{"formula": "SrAgBiSe3", "sg": "P21/m", "xc": "GGA-PBEsol", "calculated energy band gap [eV]": 0.8}
{"formula": "strontium superoxide", "sg": "P2/m, #10", "xc": "SevenNet-0 (machine-learned potential)", "remark": "doubtful: it relaxed to a cell whose proportions differ from the given one's by over 8%", "V/N [A^3/atom]": 17}
{"formula": "bismuth selenide chloride", "sg": "P63mc, #186", "xc": "r2SCAN+D3(BJ)", "elastic constant C44 [GPa]": 9.76, "ν_VRH": 0.269}
{"formula": "Au4CuTi", "sg": "Amm2, #38", "case": "superlattice with 1/1 periodicity", "xc": "GGA-PBEsol", "Ti–neighbour distance averaged over the 12 closest atoms [Å]": 2.814}
{"formula": "HfTiCl6", "sg": "P-31m", "xc": "r2SCAN+D3(BJ)", "theoretical density [g/cm^3]": 3.686, "average distance from each atom to its closest neighbor [Å]": 2.451, "lattice parameter a [Å]": 6.247, "unit-cell edge length c [Å]": 5.851, "Cl–neighbour distance averaged over the 2 closest atoms [Å]": 2.460}
{"formula": "BaSrCd2Sb4", "sg": "P4/nmm", "case": "2 + 2 superlattice", "xc": "HSE06 hybrid DFT", "calculated energy band gap [eV]": 0.0}
{"formula": "Al2Co2Sc", "sg": "I4/mmm, #139", "xc": "GGA-PBEsol", "ΔHf [eV per atom]": -0.3}
{"formula": "Ga2GeLaZn", "sg": "I4mm, #107", "xc": "r2SCAN meta-GGA", "ΔHf [eV per atom]": -0.5}
{"formula": "FeRuSi4", "sg": "P4/mmm, #123", "case": "superlattice with 1/1 periodicity", "xc": "SCAN", "ΔHf [eV per atom]": -0.3}
{"formula": "Cd2S2SeTeZn2", "sg": "C2, #5", "case": "superlattice with 1/1 periodicity", "xc": "r2SCAN meta-GGA", "threshold energy for strong absorption (10 per micrometer) [eV]": 3.003, "reflectance R at λ = 589 nm [%]": 21.51, "589 nm refractive index": 2.716, "Im(ñ) at 589 nm": 0.182, "193 nm refractive index": 2.008, "Im(ñ) at 193 nm": 1.909}
{"formula": "B4NbTa", "sg": "P6/mmm, #191", "case": "superlattice with 1/1 periodicity", "xc": "PET-OMAD-S (machine-learned potential)", "V/N [A^3/atom]": 9}
{"formula": "TaNbFe4Pt2", "sg": "P4/mmm", "case": "2 + 2 superlattice", "xc": "GGA-PBEsol", "ΔHf [eV per atom]": -0.3}
{"formula": "Mg2Pt3Ta", "sg": "P4/mmm, #123", "xc": "PET-MAD-S 1.6 (machine-learned potential)", "VRH shear modulus G [GPa]": 69.50, "polycrystalline Young's modulus (Hill) [GPa]": 177.2, "elastic constant C11 [GPa]": 233.6, "elastic constant C12 [GPa]": 57.28, "elastic constant C13 [GPa]": 105.2, "elastic constant C33 [GPa]": 180.2}
{"formula": "C2Hf2Si2TiZr", "sg": "Pm, #6", "case": "superlattice with 1/1 periodicity", "xc": "r2SCAN meta-GGA", "V/N [A^3/atom]": 15}
{"formula": "HgSeTe2Zn2", "sg": "C222, #21", "xc": "HSE06 hybrid DFT", "ΔHf [eV per atom]": -0.4}
{"formula": "CoNi3Ge2", "sg": "P4mm", "xc": "DFT-LDA", "density of states within about 0.4 eV of the Fermi energy [states/eV per atom]": 0.798}